First-principles data

| compound | space group | method | remark | net magnetic moment [μB per atom] |
|---|---|---|---|---|
| CaGe2(BO3)2 | R-3 | hybrid DFT (HSE06) | - | 0.00 |
| Al₄C₅Si₂ | R3̄m | DFT (r2SCAN) | - | 0.00 |
| Sc₄Rh₃Ir intermetallic | I4/mmm | DFT (r2SCAN) | - | 0.00 |
| BaHfTe₃ (barium hafnium telluride) | Pnma | r2SCAN+rVV10 | - | 0.00 |
| Nb₂Ni intermetallic | Fmmm | DFT (r2SCAN) | - | 0.00 |
| NaAcS₂ (sodium actinium sulfide) | I4₁/amd | r2SCAN+rVV10 | - | 0.00 |
| Zn₄PdO₅ (zinc palladium oxide) | P4₂/mmc | DFT (r2SCAN) | - | 0.00 |
| magnesium telluride | P6₄22 | r2SCAN+rVV10 | - | 0.00 |
| Ta₃Mo₄Re₂Fe intermetallic | P4/mmm | DFT (r2SCAN) | - | 0.32 |
| ErPdHg intermetallic | P6̄2m | DFT (r2SCAN) | 4f moments left out | 0.00 |
| B₄NScTi₂ | R3m | DFT (r2SCAN) | - | 0.00 |
| Po₂Te₃ | R3̄m | r2SCAN+rVV10 | - | 0.00 |
| zirconium nitride | P6₃/mmc | hybrid DFT (HSE06) | - | 0.00 |
| CaYO2F | R3m | DFT (r2SCAN) | - | 0.00 |
| Dy₆HfMgS₃Sc₂Se₁₁ | P2/m | r2SCAN+rVV10 | 4f moments left out | 0.00 |
| RaCu₂O₄ (radium copper oxide) | Cmmm | r2SCAN+U | - | 0.00 |
| Pd₄CuH₂ (palladium copper hydride) | I4/m | DFT (r2SCAN) | - | 0.00 |
| C₃NSc₃Zr | Pm3̄m | DFT (r2SCAN) | - | 0.00 |
| Sc3CN | P3m1 | DFT (r2SCAN) | - | 0.00 |
| AgAsGeO₅ | Pna2₁ | r2SCAN+rVV10 | - | 0.00 |
| GeMnO₆Sn | Pna2₁ | r2SCAN+U | - | 0.00 |
| Al₂HfMn₂N₄O | R3m | DFT (r2SCAN) | - | 0.00 |
| CuPdTe₂ (copper palladium telluride) | P3̄m1 | DFT-PBEsol | - | 0.00 |
| MoS₃SeW | P3m1 | r2SCAN+rVV10 | - | 0.00 |